Simulation summary

* zinc-blende aluminum antimonide, substitutional chlorine impurity at the antimony site: r2SCAN+rVV10 distance between Cl and its nearest neighbor Al in the 0 charge state 2.39 Å, distance of the Cl atom from the lattice site, charge 0 1.09 Å, distance between Cl and its nearest neighbor Al in the -2 charge state 2.18 Å, distance of the Cl atom from the lattice site, charge -2 1.50 Å
* zinc-blende aluminum arsenide, substitutional chlorine impurity at the arsenic site: DFT-HSE06 distance between Cl and its nearest neighbor Al in the +2 charge state 2.58 Å, distance of the Cl atom from the lattice site, charge +2 0.12 Å, distance between Cl and its nearest neighbor Al in the 0 charge state 2.33 Å, distance of the Cl atom from the lattice site, charge 0 0.98 Å